DFT results

formula  symmetry  functional  result
MgHf2Au6  C2/m  r2SCAN  average Bader volume per Mg atom 5.6 Å3; average Bader volume per Hf atom 13.0 Å3; average Bader volume per Au atom 22.0 Å3
CsPbTaO₄  P2₁/m  r²SCAN+rVV10  average Bader volume per Cs atom 34.2 Å3; average Bader volume per Pb atom 26.0 Å3; average Bader volume per Ta atom 11.8 Å3; average Bader volume per O atom 18.2 Å3
AcB₂O₄I  P1̄  r2SCAN  average Bader volume per Ac atom 22.1 Å3; average Bader volume per B atom 1.5 Å3; average Bader volume per O atom 15.0 Å3; average Bader volume per I atom 44.2 Å3
LaCu₁₀In  Pmmm  r2SCAN  average Bader volume per La atom 20.6 Å3; average Bader volume per Cu atom 13.6 Å3; average Bader volume per In atom 19.4 Å3
ScWSi  Pnma  r2SCAN  average Bader volume per Sc atom 10.8 Å3; average Bader volume per W atom 20.1 Å3; average Bader volume per Si atom 19.6 Å3
Zr2IrGe  P21/m  r2SCAN  average Bader volume per Zr atom 14.3 Å3; average Bader volume per Ir atom 26.1 Å3; average Bader volume per Ge atom 22.1 Å3
LaRh₂GeSi  I4mm  r2SCAN  average Bader volume per La atom 20.8 Å3; average Bader volume per Rh atom 19.0 Å3; average Bader volume per Ge atom 17.6 Å3; average Bader volume per Si atom 14.5 Å3
BaPt₂ZnSn  I4̄m2  r2SCAN  average Bader volume per Ba atom 24.9 Å3; average Bader volume per Pt atom 26.7 Å3; average Bader volume per Zn atom 15.0 Å3; average Bader volume per Sn atom 20.3 Å3
Y₃FeSe  P2₁/m  r2SCAN  average Bader volume per Y atom 21.7 Å3; average Bader volume per Fe atom 26.3 Å3; average Bader volume per Se atom 32.1 Å3
MgNi₂WO₆  R3  r²SCAN+U  average Bader volume per Mg atom 4.7 Å3; average Bader volume per Ni atom 8.9 Å3; average Bader volume per W atom 8.5 Å3; average Bader volume per O atom 12.2 Å3
Cu₄P  I4̄2m  r2SCAN  average Bader volume per Cu atom 12.3 Å3; average Bader volume per P atom 14.9 Å3
Sr2Ge3Si  Fmmm  r2SCAN  average Bader volume per Sr atom 20.1 Å3; average Bader volume per Ge atom 28.7 Å3; average Bader volume per Si atom 25.6 Å3
La2NiGa4Sn2  I4/mmm  r2SCAN  average Bader volume per La atom 22.7 Å3; average Bader volume per Ni atom 15.3 Å3; average Bader volume per Ga atom 20.7 Å3; average Bader volume per Sn atom 25.7 Å3
K3Bi2InS6  C2/m  r²SCAN+rVV10  average Bader volume per K atom 20.8 Å3; average Bader volume per Bi atom 22.1 Å3; average Bader volume per In atom 15.6 Å3; average Bader volume per S atom 31.2 Å3
C₁₈H₃₂CdN₆O₈  C2  r²SCAN+rVV10  average Bader volume per N atom 13.0 Å3; average Bader volume per H atom 5.7 Å3; average Bader volume per Cd atom 15.7 Å3; average Bader volume per C atom 7.2 Å3; average Bader volume per O atom 17.5 Å3
Sc₄NiPd  F4̄3m  r2SCAN  average Bader volume per Sc atom 13.7 Å3; average Bader volume per Ni atom 28.0 Å3; average Bader volume per Pd atom 28.8 Å3
C9H6BrNO  P21/c  r²SCAN+rVV10  average Bader volume per C atom 10.3 Å3; average Bader volume per H atom 6.1 Å3; average Bader volume per O atom 13.1 Å3; average Bader volume per N atom 15.2 Å3; average Bader volume per Br atom 36.9 Å3
Ni6AlSb  P4/mmm  r2SCAN  average Bader volume per Ni atom 12.2 Å3; average Bader volume per Al atom 5.3 Å3; average Bader volume per Sb atom 15.7 Å3
cesium niobate  P2₁/c  r2SCAN  average Bader volume per Cs atom 36.2 Å3; average Bader volume per Nb atom 9.6 Å3; average Bader volume per O atom 16.3 Å3
Mg2TiRh4In  P4/mmm  r2SCAN  average Bader volume per Mg atom 5.0 Å3; average Bader volume per Ti atom 9.5 Å3; average Bader volume per Rh atom 21.2 Å3; average Bader volume per In atom 15.8 Å3
Ni₁₂InSb₃  P4/mmm  r2SCAN  average Bader volume per Ni atom 11.5 Å3; average Bader volume per In atom 14.2 Å3; average Bader volume per Sb atom 16.1 Å3
Hf₂Mn₃Ge  P6₃/mmc  r2SCAN  average Bader volume per Hf atom 15.8 Å3; average Bader volume per Mn atom 15.1 Å3; average Bader volume per Ge atom 19.4 Å3
(C4H10N2)(C6H6O2)  P-1  r²SCAN+rVV10  average Bader volume per C atom 9.1 Å3; average Bader volume per H atom 5.5 Å3; average Bader volume per O atom 15.7 Å3; average Bader volume per N atom 11.3 Å3
Hf₂TiSe₄  C2/m  r2SCAN  average Bader volume per Hf atom 14.0 Å3; average Bader volume per Ti atom 11.6 Å3; average Bader volume per Se atom 27.9 Å3